Simulation summary

r2SCAN+rVV10 gives a surface In atom (bonded to 5 O, and to O of the adsorbate; 1.5 Å below the adsorbate-free surface's top heavy atom; one of 2 alike) beside reacted HCOOH (split into CHO2 (on In) and H (on O)) on fluorinated bixbyite In2O3(111), with 3.4 bridging F per nm² (coverage 0.56 per nm²) (remark: other products may be lower) a length of the shortest indium–oxygen bond of 2.11 Å, a longest In-O bond distance of 2.30 Å and a distance from surface In to the bonded O atom of the adsorbate of 2.21 Å.